DFT results

When a regular C-C bond with added O near the interface of SiO2 on the polar faces of 4H-SiC (model 4) (1.1 Å from the SiO2/4H-SiC(0001) Si-face interface (interface 1), on the 4H-SiC side) is calculated with HISS (remark: one site in one model; the passivant doesn't stay bonded at the defect; the defect moves or rebonds away from this site; includes a wider rearrangement of the stack; the same calculation in HSE06 missed its lab check), the ε(+2/0) − E_VBM, 4H-SiC is 1.19 eV.